First-principles data

formula & space group & experiment & functional & result \\
\hline
2H-MoS2 & - & thermal conductivity = 52 W/(m K) (298 K, few-layer) & Boltzmann equation in r²SCAN+rVV10 & relative coherence contribution to the lattice thermal conductivity at 300 K (BTE, r2SCAN) 0.06 %; highest-to-lowest directional ratio of lattice thermal conductivity κl at 300 K obtained by solving the BTE with r2SCAN force constants 23.06; lowest principal lattice thermal conductivity at 300 K from the phonon Boltzmann equation with r2SCAN force constants 4.34 W/mK; mean relative spectral width of the phonon modes at 300 K from Boltzmann transport theory at the r²SCAN level 0.19 %; r²SCAN+rVV10 κl,avg at T = 300 K 68.2 W/mK \\
B4Rh5Sr2 & Cmmm & - & PBEsol & net magnetic moment μ 0.00 μB per atom \\